First-principles data

According to PBEsol ΔSCF on r²SCAN+rVV10 geometries, a surface Zr atom (bonded to 5 O, and to O of the adsorbate; 0.9 Å below the adsorbate-free surface's top heavy atom) beside reacted MeOH (split into CH3O (on Zr) and H (on O)) on clean m-ZrO2(001) (adsorbed at a surface density of 0.93 × 10¹⁴ per cm²) (remark: its lab check passed, but had no case like this; the surface is metastable, as it has a lower form; other products may be lower; less sure for a transition metal in a compound) has a Zr 3d5/2 CLS relative to the substrate component of 0.01 eV.

According to PBEsol ΔSCF on r²SCAN+rVV10 geometries, a Zr atom (in Cl3Zr; bonded to 3 Cl, and to 3 O of the surface) of reacted ZrCl4 (split into Cl3Zr (on Ga and O) and Cl (on Ga)) on clean β-Ga2O3(010) surface (adsorbed at a surface density of 0.73 × 10¹⁴ per cm²) (remark: not checked against measurements; the surface is metastable, as it has a lower form; other products may be lower; less sure for a transition metal in a compound) has a Zr 3d5/2 core-level shift with respect to Zr bound to 4 Cl atoms in gaseous ZrCl4 of -1.84 eV.

According to PBEsol ΔSCF on r²SCAN+rVV10 geometries, a Zr atom (bonded to 4 Cl, and to 2 N of the surface) of intact adsorbed ZrCl4 on β-Si3N4(10-10) (4.5 NH2/nm², 4.5 NH/nm²) (adsorbed at a surface density of 0.76 × 10¹⁴ per cm²) (remark: not checked against measurements; less sure for a transition metal in a compound) has a Zr 3d5/2 core-level shift with respect to Zr bound to 4 Cl atoms in gaseous ZrCl4 of -3.14 eV.